Computed values

Calculations on a 4-layer stack of BN in Ab Bc Cb Bc stacking (registry given bottom first, anions in caps) with r2SCAN+rVV10 (remark: not checked against measurements) yield a contribution of layer 1 from the bottom to the conduction band minimum of 9 %, a contribution of layer 2 from the bottom to the conduction band minimum of 34 %, a contribution of layer 3 from the bottom to the conduction band minimum of 44 % and a contribution of layer 4 from the bottom to the conduction band minimum of 13 %.
Calculations on a 4 ML WSe2 film with layer sequence (AbA)(BcB)(CaC)(AcA) (registry given bottom first, anions in caps) with rev-vdW-DF2 with spin-orbit coupling (remark: not checked against measurements) yield a contribution of layer 1 from the bottom to the conduction band minimum of 31 %, a contribution of layer 2 from the bottom to the conduction band minimum of 41 %, a contribution of layer 3 from the bottom to the conduction band minimum of 23 % and a contribution of layer 4 from the bottom to the conduction band minimum of 4 %.
With rev-vdW-DF2 with spin-orbit coupling, we obtain for a 4-layer stack of H-MoTe2 in AbA BcB AbA BcB stacking (registry given bottom first, anions in caps) (remark: not checked against measurements) a contribution of layer 1 from the bottom to the conduction band minimum of 16 %, a contribution of layer 2 from the bottom to the conduction band minimum of 30 %, a contribution of layer 3 from the bottom to the conduction band minimum of 40 % and a contribution of layer 4 from the bottom to the conduction band minimum of 14 %.
With rev-vdW-DF2 with spin-orbit coupling, we obtain for a 4-layer stack of InSe in AbbA BccB CaaC AbbA stacking (registry given bottom first, anions in caps) (remark: not checked against measurements) a contribution of layer 1 from the bottom to the conduction band minimum of 21 %, a contribution of layer 2 from the bottom to the conduction band minimum of 26 %, a contribution of layer 3 from the bottom to the conduction band minimum of 28 % and a contribution of layer 4 from the bottom to the conduction band minimum of 25 %.